r2SCAN+rVV10 run on a free-standing (001) film of 6 cation layers cut from monoclinic (P21/c) HfO2, 2×1 cell, bare, doped with 2 Sc for Hf and 1 O vacancy per 53 Å² cell, dopants in the outermost cation layer (remark: not checked against measurements) finished: mean change on doping in the bond vectors of cation layer 1, counted from the face near the dopants = 0.58 Å, mean change on doping in the bond vectors of cation layer 2, counted from the face near the dopants = 0.11 Å, mean change on doping in the bond vectors of cation layer 3, counted from the face near the dopants = 0.04 Å, mean change on doping in the bond vectors of cation layer 4, counted from the face near the dopants = 0.02 Å, mean change on doping in the bond vectors of cation layer 5, counted from the face near the dopants = 0.01 Å, mean change on doping in the bond vectors of cation layer 6, counted from the face near the dopants = 0.01 Å
r2SCAN+rVV10 run on freestanding (101)-oriented tetragonal HfO2 (P42/nmc) thin film with a thickness of 6 cation layers, Miller indices referred to a 3.6 × 3.6 × 5.2 Å cell, clean surfaces, 2 Dy substituting for Hf and 1 O vacancy per 45 Å² cell, dopants in the central layers (remark: not checked against measurements; the doped film is only metastable) finished: mean doping-induced bond-vector change in cation layer 1 from the surface, averaged over both faces = 0.19 Å, mean doping-induced bond-vector change in cation layer 2 from the surface, averaged over both faces = 0.28 Å, mean doping-induced bond-vector change in cation layer 3 from the surface, averaged over both faces = 0.23 Å
r2SCAN+rVV10 run on freestanding (101)-oriented tetragonal ZrO2 (P42/nmc) thin film with a thickness of 6 cation layers, a × b × c = 3.6 × 3.6 × 5.2 Å for indexing, unterminated, 1 Al_Zr and 1 H_i in a 45 Å² surface cell, dopants in the sub-surface cation layer (remark: not checked against measurements) finished: mean change on doping in the bond vectors of cation layer 1, counted from the face near the dopants = 0.50 Å, mean change on doping in the bond vectors of cation layer 2, counted from the face near the dopants = 0.32 Å, mean change on doping in the bond vectors of cation layer 3, counted from the face near the dopants = 0.11 Å, mean change on doping in the bond vectors of cation layer 4, counted from the face near the dopants = 0.03 Å, mean change on doping in the bond vectors of cation layer 5, counted from the face near the dopants = 0.02 Å, mean change on doping in the bond vectors of cation layer 6, counted from the face near the dopants = 0.03 Å
r2SCAN+rVV10 run on a free-standing (-111) film of 6 cation layers cut from monoclinic (P21/c) HfO2, with 2 H2O taken up on each face, doped with 2 Y for Hf and 1 O vacancy per 44 Å² cell, dopants in the middle layers (remark: not checked against measurements) finished: mean doping-induced bond-vector change in cation layer 1 from the surface, averaged over both faces = 0.06 Å, mean doping-induced bond-vector change in cation layer 2 from the surface, averaged over both faces = 0.11 Å, mean doping-induced bond-vector change in cation layer 3 from the surface, averaged over both faces = 0.27 Å
r2SCAN+rVV10 run on unsupported (-111) nanosheet comprising 6 cationic layers of m-ZrO2 (P21/c), 2 H2O on each face, 2 Y_Zr + 1 V_O per 44 Å² cell, dopants mid-film (remark: not checked against measurements) finished: mean doping-induced bond-vector change in cation layer 1 from the surface, averaged over both faces = 0.07 Å, mean doping-induced bond-vector change in cation layer 2 from the surface, averaged over both faces = 0.12 Å, mean doping-induced bond-vector change in cation layer 3 from the surface, averaged over both faces = 0.27 Å
r2SCAN+rVV10 run on unsupported (001) nanosheet comprising 6 cationic layers of m-ZrO2 (P21/c), dopants in the second cation layer: 2 Gd for Zr and 1 O vacancy in a bare 2×1 cell of 54 Å² (remark: not checked against measurements; includes a lasting rearrangement of the host) finished: mean change on doping in the bond vectors of cation layer 1, counted from the face near the dopants = 0.74 Å, mean change on doping in the bond vectors of cation layer 2, counted from the face near the dopants = 0.44 Å, mean change on doping in the bond vectors of cation layer 3, counted from the face near the dopants = 0.07 Å, mean change on doping in the bond vectors of cation layer 4, counted from the face near the dopants = 0.03 Å, mean change on doping in the bond vectors of cation layer 5, counted from the face near the dopants = 0.01 Å, mean change on doping in the bond vectors of cation layer 6, counted from the face near the dopants = 0.01 Å
r2SCAN+rVV10 run on 6-cation-layer rutile (P42/mnm) TiO2(110) slab in vacuum, dopants in the second cation layer: 2 Y for Ti and 1 O vacancy in a bare 2×1 cell of 38 Å² (remark: not checked against measurements) finished: mean change on doping in the bond vectors of cation layer 1, counted from the face near the dopants = 0.19 Å, mean change on doping in the bond vectors of cation layer 2, counted from the face near the dopants = 1.07 Å, mean change on doping in the bond vectors of cation layer 3, counted from the face near the dopants = 0.22 Å, mean change on doping in the bond vectors of cation layer 4, counted from the face near the dopants = 0.07 Å, mean change on doping in the bond vectors of cation layer 5, counted from the face near the dopants = 0.01 Å, mean change on doping in the bond vectors of cation layer 6, counted from the face near the dopants = 0.01 Å
r2SCAN+rVV10 run on freestanding Hf0.5Zr0.5O2 membrane with (100) faces and 6 cation layers, derived from the polar oIII polymorph (Pca2_1), polar axis c, Hf and Zr in alternating planes, 1×2 cell, bare, doped with 1 Mg for Hf and 1 O vacancy per 51 Å² cell, dopants in the outermost cation layer at the face with the lower vacuum level before doping (remark: not checked against measurements) finished: mean Δ bond vector, doped vs undoped, cation layer 1 from the face with the higher undoped vacuum level = 0.00 Å, mean Δ bond vector, doped vs undoped, cation layer 2 from the face with the higher undoped vacuum level = 0.01 Å, mean Δ bond vector, doped vs undoped, cation layer 3 from the face with the higher undoped vacuum level = 0.01 Å, mean Δ bond vector, doped vs undoped, cation layer 4 from the face with the higher undoped vacuum level = 0.03 Å, mean Δ bond vector, doped vs undoped, cation layer 5 from the face with the higher undoped vacuum level = 0.13 Å, mean Δ bond vector, doped vs undoped, cation layer 6 from the face with the higher undoped vacuum level = 0.56 Å